[our DFT code (r2SCAN)] crystal of GaP grown at anion share 0.55 and a temperature of 800 °C, with beryllium doping of 10^19.8 per cm³ (remark: in holes, at the solubility limit): log10 of the doping limit in cm⁻³ = 19.84
[DFT-HSE06] DyCoSi3 (space group P-6m2) (remark: 4f levels left out): theoretical energy gap = 0.00 eV
[VASP (PBEsol with hybrid band edges)] Ga-doped Ge (10^18.78 cm⁻³) grown at 900 °C: log10 of the free hole concentration p in cm⁻³ = 18.78, common logarithm of the solubility per cubic centimeter = 20.67
[DFT-r2SCAN] AcPdBiSb (space group P4/nmm): density = 9.55 g/cm^3, formation energy with respect to competing phases = 25 meV per atom, E_coh per atom = 4.03 eV atom⁻¹, density of states at the Fermi energy = 0.56 per eV per atom